Simulation summary

According to r2SCAN, C on Al's site next to a vacancy of Al in alpha-Al2O3 in R-3c (charge -2) (remark: such values missed their lab check, which had only other elements) has an initial-state Al 2p binding-energy shift from the perfect crystal (one atom 1.6 Å from the defect's centre) of -0.48 eV.